Simulation summary

[r2SCAN+rVV10] tetragonal Li1 O6 Ta1 Te1 [P-421m]: bulk modulus B0 = 110 GPa
[DFT-r2SCAN] monoclinic O11 Sb2 Zr4 [C2/c]: bulk modulus B0 = 103 GPa
[DFT-r2SCAN] hexagonal In1 N3 Y4 [P63/mmc]: bulk modulus B0 = 118 GPa
[DFT-r2SCAN] monoclinic Al1 Mn6 Si1 [C2/m]: bulk modulus B0 = 96 GPa
[DFT-r2SCAN] Li2AgGa2 [R-3m]: bulk modulus B0 = 58 GPa
[r2SCAN+rVV10] GeAsSe [P2221]: bulk modulus B0 = 25 GPa
[DFT-r2SCAN] tetragonal Pd1 Te1 [P42/m]: bulk modulus B0 = 83 GPa
[DFT-r2SCAN] hexagonal Pt1 Sn1 Y1 [P-62m]: bulk modulus B0 = 119 GPa
[DFT-PBEsol] tetragonal Ge2 Zr3 [P4/mbm]: bulk modulus B0 = 135 GPa
[DFT-r2SCAN] orthorhombic Al1 Er2 Ir2 [Immm]: bulk modulus B0 = 139 GPa
[DFT-r2SCAN] ZnBeGe2N4 [Pc]: bulk modulus B0 = 195 GPa
[DFT-r2SCAN] 4H-BaRhO3 [P63/mmc]: bulk modulus B0 = 123 GPa
[DFT-r2SCAN] orthorhombic In5 Mg3 [Cmmm]: bulk modulus B0 = 46 GPa
[DFT-r2SCAN] orthorhombic Al1 Ge1 Y1 [Cmcm]: bulk modulus B0 = 88 GPa
[DFT-r2SCAN] orthorhombic Li3 S4 Sb1 [Pmn21]: bulk modulus B0 = 31 GPa
[r2SCAN+rVV10] monoclinic Bi4 Cs1 K4 [C2/m]: bulk modulus B0 = 14 GPa
[r2SCAN+U] Li2Fe(SO4)2 [P21/c]: bulk modulus B0 = 49 GPa
[DFT (LDA)] CdTi3N2 [P63/mmc]: bulk modulus B0 = 183 GPa
[DFT-r2SCAN] monoclinic B1 Cu1 S1 Se1 [Cc]: bulk modulus B0 = 109 GPa
[DFT-r2SCAN] chalcopyrite CdSiAs2: bulk modulus B0 = 69 GPa
[DFT-r2SCAN] monoclinic Al1 Ga1 Se3 [Cc]: bulk modulus B0 = 35 GPa
[DFT-r2SCAN] trigonal Nb2 Ta4 W3 [P-3m1]: bulk modulus B0 = 230 GPa
[DFT-r2SCAN] orthorhombic Al3 La1 O7 Sr1 [Cmm2]: bulk modulus B0 = 119 GPa
[DFT-PBEsol] monoclinic Ni1 Pd1 Si2 [P21/m]: bulk modulus B0 = 178 GPa
[DFT-PBEsol] hexagonal Co1 Sn1 [P6/mmm]: bulk modulus B0 = 146 GPa
[r2SCAN+rVV10] cubic Nb1 Ru2 Ti1 [Fm-3m]: bulk modulus B0 = 246 GPa
[r2SCAN+rVV10] cubic Os1 Sc2 Zn1 [Fm-3m]: bulk modulus B0 = 133 GPa
[DFT-r2SCAN] orthorhombic B2 Co1 Nb1 [Pnma]: bulk modulus B0 = 277 GPa
[DFT-r2SCAN] monoclinic Nd5 Te7 [C2/m]: bulk modulus B0 = 49 GPa
[DFT-r2SCAN] Mg3Ag4In [R-3m]: bulk modulus B0 = 75 GPa
[DFT-r2SCAN] Na5InS4 [P21/m]: bulk modulus B0 = 27 GPa
[DFT-r2SCAN] wurtzite GaP [P63mc]: bulk modulus B0 = 87 GPa; vs lab value: GaP (F-43m): bulk modulus = 91.43 GPa